{"formula": "stannite-type CdCu₂SiTe₄", "case": "chromium atom occupying a copper lattice site (Cr_Cu), 1 in 8", "xc": "PBEsol+DMFT", "largest local d moment surviving at long times in the paramagnet [μB]": 4.697, "largest unscreened (instantaneous) d-shell local moment [μB]": 4.731}
{"formula": "CoRuZrSc", "sg": "P4mm, No. 99", "case": "(110)-oriented surface, 4.5 Å film", "xc": "PBEsol+DMFT", "largest local d moment surviving at long times in the paramagnet [μB]": 0.267, "largest unscreened (instantaneous) d-shell local moment [μB]": 1.470, "ratio of the quasiparticle effective mass to the band mass": 1.203}
{"formula": "antiperovskite GaCr₃N", "xc": "PBEsol+DMFT", "largest local d moment surviving at long times in the paramagnet [μB]": 0.729, "largest unscreened (instantaneous) d-shell local moment [μB]": 2.140}
{"formula": "Ni₃GeSe₄", "sg": "I4̄2m, No. 121", "case": "(100)-oriented surface, 8.1 Å film", "xc": "PBEsol+DMFT", "largest local d moment surviving at long times in the paramagnet [μB]": 0.396, "largest unscreened (instantaneous) d-shell local moment [μB]": 1.062, "ratio of the quasiparticle effective mass to the band mass": 1.676}
{"formula": "Ga₂IrCr", "sg": "Fm3̄m, No. 225", "case": "silicon atom occupying a gallium lattice site (Si_Ga), 1 in 16", "xc": "PBEsol+DMFT", "largest local d moment surviving at long times in the paramagnet [μB]": 3.142, "largest unscreened (instantaneous) d-shell local moment [μB]": 3.445}
{"formula": "MnMg₃O₄", "sg": "I4/mmm, No. 139", "case": "(100)-oriented surface, 6.4 Å film", "xc": "PBEsol+DMFT", "remark": "not the ground state", "largest local d moment surviving at long times in the paramagnet [μB]": 4.844, "largest unscreened (instantaneous) d-shell local moment [μB]": 4.859}
{"formula": "CuRhIrBa", "sg": "R3m, No. 160", "case": "(112̄0)-oriented surface, 4.3 Å film", "xc": "PBEsol+DMFT", "largest local d moment surviving at long times in the paramagnet [μB]": 0.294, "largest unscreened (instantaneous) d-shell local moment [μB]": 1.186, "ratio of the quasiparticle effective mass to the band mass": 1.175}
{"formula": "TiAu2", "sg": "I4/mmm", "case": "Cd substituting for Au, 1 in 18", "xc": "PBEsol+DMFT", "largest local d moment surviving at long times in the paramagnet [μB]": 0.485, "largest unscreened (instantaneous) d-shell local moment [μB]": 1.712}
{"formula": "Ti2MnFe", "sg": "Fm-3m", "case": "neutral Ti vacancy, 32-atom cell", "xc": "PBEsol+DMFT", "largest local d moment surviving at long times in the paramagnet [μB]": 2.253, "largest unscreened (instantaneous) d-shell local moment [μB]": 2.810}
{"formula": "AlFe₃Ge", "case": "(101̄1)-cut slab, about 8 Å thick (on the ordered crystal's own axes), with In for the outermost Al", "xc": "PBEsol+DMFT", "largest local d moment surviving at long times in the paramagnet [μB]": 1.732, "largest unscreened (instantaneous) d-shell local moment [μB]": 2.290}
{"formula": "Sn₂CoMg₆", "sg": "P6̄2m, No. 189", "case": "neutral antisite tin on the magnesium sublattice (Sn_Mg) (8-fold site), 27-atom cell", "xc": "PBEsol+DMFT", "largest local d moment surviving at long times in the paramagnet [μB]": 0.281, "largest unscreened (instantaneous) d-shell local moment [μB]": 1.343}
{"formula": "Pd₅CoFe₆", "sg": "Immm, No. 71", "case": "(001)-oriented surface, 5.6 Å film", "xc": "PBEsol+DMFT", "largest local d moment surviving at long times in the paramagnet [μB]": 2.841, "largest unscreened (instantaneous) d-shell local moment [μB]": 2.961}
{"formula": "lautite (CuAsS)", "case": "manganese atom occupying a copper lattice site (Mn_Cu), 1 in 8", "xc": "PBEsol+DMFT", "largest local d moment surviving at long times in the paramagnet [μB]": 4.138, "largest unscreened (instantaneous) d-shell local moment [μB]": 4.200}
{"formula": "Ir₈Fe", "sg": "I4/mmm, No. 139", "case": "(100)-oriented surface, 8.1 Å film", "xc": "PBEsol+DMFT", "largest local d moment surviving at long times in the paramagnet [μB]": 1.534, "largest unscreened (instantaneous) d-shell local moment [μB]": 2.312, "ratio of the quasiparticle effective mass to the band mass": 1.520}
{"formula": "ordered TiTa₀.₂₅Nb₀.₇₅Ru₂", "sg": "R3̄m, No. 166", "case": "tungsten atom occupying a titanium lattice site (W_Ti) (site 1 of 2), 25% W", "xc": "PBEsol+DMFT", "largest local d moment surviving at long times in the paramagnet [μB]": 0.084, "largest unscreened (instantaneous) d-shell local moment [μB]": 1.720}
{"formula": "FeGa", "sg": "R-3m", "xc": "PBEsol+DMFT", "largest local d moment surviving at long times in the paramagnet [μB]": 1.417, "largest unscreened (instantaneous) d-shell local moment [μB]": 2.127}